Computed values

EtNH2 adsorbed on bare TiN(100), associative (non-dissociative) adsorption at 0.86 nm⁻² by r2SCAN+rVV10 => shortest bond from adsorbate N to surface Ti 2.28 Å